| Formula | Space group | System | Method | Remark | Result |
|---|---|---|---|---|---|
| MgO | Fm-3m | C on O's site, charge -2, no free-carrier scattering, 1e20 defects/cm³ | HSE06 (partly with r2SCAN force constants) + T-matrix and Boltzmann transport | the same calculation in r2SCAN missed its lab check on dopants that give free carriers; the defect's scattering is probably a little low | defect contribution to the mean phonon scattering rate at 2 THz 0.15 ns⁻¹; defect contribution to the mean phonon scattering rate at 3 THz 0.71 ns⁻¹; defect contribution to the mean phonon scattering rate at 4 THz 3.5 ns⁻¹; defect contribution to the mean phonon scattering rate at 6 THz 61 ns⁻¹; defect contribution to the mean phonon scattering rate at 8 THz 170 ns⁻¹; defect contribution to the mean phonon scattering rate at 12 THz 170 ns⁻¹ |
| alpha-Al2O3 | R-3c | Au atom occupying an Al lattice site (AuAl), defects of charge +2 at 1 × 10²⁰ cm⁻³, no scattering by free electrons or holes | PBEsol (partly with r2SCAN force constants) + T-matrix and Boltzmann transport | the same calculation in r2SCAN missed its lab check on dopants that give free carriers; the defect's scattering is probably a little low | defect contribution to the mean phonon scattering rate at 2 THz 5.3 ns⁻¹; defect contribution to the mean phonon scattering rate at 3 THz 52 ns⁻¹; defect contribution to the mean phonon scattering rate at 4 THz 350 ns⁻¹; defect contribution to the mean phonon scattering rate at 6 THz 180 ns⁻¹; defect contribution to the mean phonon scattering rate at 8 THz 140 ns⁻¹; defect contribution to the mean phonon scattering rate at 12 THz 150 ns⁻¹ |
| 3C-SiC | - | Pb atom occupying a C lattice site (PbC), neutral defects at 1e20 cm⁻³ | r2SCAN + T-matrix and Boltzmann transport | this method missed its lab check | defect contribution to the mean phonon scattering rate at 2 THz 9.7 ns⁻¹; defect contribution to the mean phonon scattering rate at 3 THz 1100 ns⁻¹; defect contribution to the mean phonon scattering rate at 4 THz 120 ns⁻¹; defect contribution to the mean phonon scattering rate at 6 THz 51 ns⁻¹; defect contribution to the mean phonon scattering rate at 8 THz 120 ns⁻¹; defect contribution to the mean phonon scattering rate at 12 THz 120 ns⁻¹ |
| zinc-blende GaAs | F-43m | B in an interstitial position (B_i), defects of charge +1 at 1 × 10²⁰ cm⁻³, no scattering by free electrons or holes | HSE06 (partly with r2SCAN force constants) + T-matrix and Boltzmann transport | the same calculation in r2SCAN missed its lab check on dopants that give free carriers; the defect's scattering is probably a little low; from a small supercell, whose images affect the defect strongly | defect contribution to the mean phonon scattering rate at 0.5 THz 0.035 ns⁻¹; defect contribution to the mean phonon scattering rate at 1 THz 0.94 ns⁻¹; defect contribution to the mean phonon scattering rate at 1.5 THz 22 ns⁻¹; defect contribution to the mean phonon scattering rate at 2 THz 85 ns⁻¹; defect contribution to the mean phonon scattering rate at 3 THz 63 ns⁻¹; defect contribution to the mean phonon scattering rate at 4 THz 74 ns⁻¹ |
| wurtzite AlN | P6_3mc | Ag atom occupying an Al lattice site (AgAl), defects of charge -2 at 1 × 10²⁰ cm⁻³, no scattering by free electrons or holes | r2SCAN + T-matrix and Boltzmann transport | this method missed its lab check on dopants that give free carriers; the defect's scattering is probably a little low | defect contribution to the mean phonon scattering rate at 2 THz 11 ns⁻¹; defect contribution to the mean phonon scattering rate at 3 THz 290 ns⁻¹; defect contribution to the mean phonon scattering rate at 4 THz 42 ns⁻¹; defect contribution to the mean phonon scattering rate at 6 THz 73 ns⁻¹; defect contribution to the mean phonon scattering rate at 8 THz 140 ns⁻¹; defect contribution to the mean phonon scattering rate at 12 THz 150 ns⁻¹ |
| diamond cubic Si | Fd-3m | substitutional S (SSi), charge state +1, 1 unpaired electron, free-carrier scattering neglected, defect concentration 1 × 10²⁰ cm⁻³ | r2SCAN + T-matrix and Boltzmann transport | this method missed its lab check on dopants that give free carriers; leaves out scattering by the defect's spin or reorientation | defect contribution to the mean phonon scattering rate at 1 THz 1.7 ns⁻¹; defect contribution to the mean phonon scattering rate at 1.5 THz 15 ns⁻¹; defect contribution to the mean phonon scattering rate at 2 THz 130 ns⁻¹; defect contribution to the mean phonon scattering rate at 3 THz 160 ns⁻¹; defect contribution to the mean phonon scattering rate at 4 THz 99 ns⁻¹; defect contribution to the mean phonon scattering rate at 6 THz 110 ns⁻¹ |
| cubic BAs | F-43m | Ge atom occupying a B lattice site (GeB), defects of charge +1 at 1 × 10²⁰ cm⁻³, no scattering by free electrons or holes | PBEsol (partly with r2SCAN force constants) + T-matrix and Boltzmann transport | the same calculation in r2SCAN missed its lab check on dopants that give free carriers; from a small supercell, whose images affect the defect strongly | defect contribution to the mean phonon scattering rate at 1.5 THz 0.28 ns⁻¹; defect contribution to the mean phonon scattering rate at 2 THz 1.2 ns⁻¹; defect contribution to the mean phonon scattering rate at 3 THz 29 ns⁻¹; defect contribution to the mean phonon scattering rate at 4 THz 97 ns⁻¹; defect contribution to the mean phonon scattering rate at 6 THz 41 ns⁻¹; defect contribution to the mean phonon scattering rate at 8 THz 17 ns⁻¹ |
| GaInZnO4 | R3m | Fe atom occupying a Zn lattice site (FeZn), modeled as ordered, net defect charge +2 e, 2S = 4, defects at 1 × 10²⁶ m⁻³, scattering by free carriers omitted | HSE06 (partly with r2SCAN force constants) + T-matrix and Boltzmann transport | the same calculation in r2SCAN missed its lab check on dopants that give free carriers; the defect's scattering is probably a little low; leaves out scattering by the defect's spin or reorientation; the real, disordered material conducts heat much less well | defect contribution to the mean phonon scattering rate at 0.5 THz 0.033 ns⁻¹; defect contribution to the mean phonon scattering rate at 1 THz 0.48 ns⁻¹; defect contribution to the mean phonon scattering rate at 1.5 THz 2.8 ns⁻¹; defect contribution to the mean phonon scattering rate at 2 THz 16 ns⁻¹; defect contribution to the mean phonon scattering rate at 3 THz 61 ns⁻¹; defect contribution to the mean phonon scattering rate at 4 THz 61 ns⁻¹ |
| zinc-blende GeSi | F-43m | Be atom occupying a Si lattice site (BeSi), ordered structure, -2 charge state, defect concentration 1×10²⁰ cm⁻³, electron-phonon scattering neglected | r2SCAN + T-matrix and Boltzmann transport | this method missed its lab check on dopants that give free carriers; the change in the bonds probably reaches beyond the atoms calculated; the real, disordered material conducts heat much less well | defect contribution to the mean phonon scattering rate at 0.5 THz 0.0042 ns⁻¹; defect contribution to the mean phonon scattering rate at 1 THz 0.067 ns⁻¹; defect contribution to the mean phonon scattering rate at 1.5 THz 0.37 ns⁻¹; defect contribution to the mean phonon scattering rate at 2 THz 1.5 ns⁻¹; defect contribution to the mean phonon scattering rate at 3 THz 15 ns⁻¹; defect contribution to the mean phonon scattering rate at 4 THz 14 ns⁻¹ |
| beta-Ga2O3 | - | Na atom occupying a Ga lattice site (NaGa), octahedral Ga site, -2 charge state, free-carrier scattering neglected, defect concentration 1×10²⁰ cm⁻³ | HSE06 (partly with r2SCAN force constants) + T-matrix and Boltzmann transport | the same calculation in r2SCAN missed its lab check on dopants that give free carriers; the defect's scattering is probably a little low; the longest shear waves are probably too slow | defect contribution to the mean phonon scattering rate at 1 THz 0.27 ns⁻¹ |
| C | Fd-3m | substitutional Ag (AgC), neutral defect with 3 unpaired electrons, concentration 1 × 10²⁰ cm⁻³ | HSE06 (partly with r2SCAN force constants) + T-matrix and Boltzmann transport | the same calculation in r2SCAN missed its lab check; leaves out scattering by the defect's spin or reorientation; from a small supercell, whose images affect the defect strongly | defect contribution to the mean phonon scattering rate at 4 THz 16 ns⁻¹; defect contribution to the mean phonon scattering rate at 6 THz 380 ns⁻¹; defect contribution to the mean phonon scattering rate at 8 THz 42 ns⁻¹; defect contribution to the mean phonon scattering rate at 12 THz 45 ns⁻¹; defect contribution to the mean phonon scattering rate at 16 THz 100 ns⁻¹; defect contribution to the mean phonon scattering rate at 24 THz 110 ns⁻¹ |
| zinc-blende GaP | - | H atom occupying a P lattice site (HP), charge state 0, off-center H resembling a vacancy-interstitial pair, defect density 1e20 cm⁻³ | HSE06 (partly with r2SCAN force constants) + T-matrix and Boltzmann transport | the same calculation in r2SCAN missed its lab check | defect contribution to the mean phonon scattering rate at 0.5 THz 0.041 ns⁻¹; defect contribution to the mean phonon scattering rate at 1 THz 0.80 ns⁻¹; defect contribution to the mean phonon scattering rate at 1.5 THz 6.7 ns⁻¹; defect contribution to the mean phonon scattering rate at 2 THz 75 ns⁻¹; defect contribution to the mean phonon scattering rate at 3 THz 75 ns⁻¹ |
| bixbyite In2O3 | Ia-3 | Ga atom occupying an In lattice site (GaIn), In site with S6 symmetry, charge state +2, free-carrier scattering neglected, defect concentration 1 × 10²⁰ cm⁻³ | HSE06 (partly with r2SCAN force constants) + T-matrix and Boltzmann transport | the same calculation in r2SCAN missed its lab check on dopants that give free carriers; the defect's scattering is probably a little low; rough, as an atom is too loosely held to be harmonic | defect contribution to the mean phonon scattering rate at 0.5 THz 0.17 ns⁻¹; defect contribution to the mean phonon scattering rate at 1 THz 3.0 ns⁻¹; defect contribution to the mean phonon scattering rate at 1.5 THz 19 ns⁻¹; defect contribution to the mean phonon scattering rate at 2 THz 75 ns⁻¹; defect contribution to the mean phonon scattering rate at 3 THz 140 ns⁻¹; defect contribution to the mean phonon scattering rate at 4 THz 120 ns⁻¹ |
| zinc-blende InAs | F-43m | Cu in an interstitial position (Cu_i), defects of charge +1 at 1 × 10²⁰ cm⁻³, no scattering by free electrons or holes | PBEsol (partly with r2SCAN force constants) + T-matrix and Boltzmann transport | the same calculation in r2SCAN missed its lab check on dopants that give free carriers; the defect's scattering is probably a little low; the host's gap nearly or wholly closes in this functional | defect contribution to the mean phonon scattering rate at 0.5 THz 0.073 ns⁻¹; defect contribution to the mean phonon scattering rate at 1 THz 7.9 ns⁻¹; defect contribution to the mean phonon scattering rate at 1.5 THz 47 ns⁻¹; defect contribution to the mean phonon scattering rate at 2 THz 45 ns⁻¹ |
| wurtzite ZnO | P6_3mc | P atom occupying a Zn lattice site (PZn), defects of charge +3 at 1 × 10²⁰ cm⁻³, no scattering by free electrons or holes | r2SCAN + T-matrix and Boltzmann transport | this method missed its lab check on dopants that give free carriers; the defect's scattering is probably a little low; the longest shear waves are probably too slow | defect contribution to the mean phonon scattering rate at 0.5 THz 0.079 ns⁻¹; defect contribution to the mean phonon scattering rate at 1 THz 1.1 ns⁻¹ |
| AlSb | F-43m | O on Sb's site, charge -1, O relaxed off the site, no free-carrier scattering, 1e20 defects/cm³ | r2SCAN + T-matrix and Boltzmann transport | this method missed its lab check on dopants that give free carriers; the defect's scattering is probably a little low | defect contribution to the mean phonon scattering rate at 0.5 THz 1.6 ns⁻¹; defect contribution to the mean phonon scattering rate at 1 THz 77 ns⁻¹; defect contribution to the mean phonon scattering rate at 1.5 THz 65 ns⁻¹; defect contribution to the mean phonon scattering rate at 2 THz 71 ns⁻¹; defect contribution to the mean phonon scattering rate at 3 THz 120 ns⁻¹ |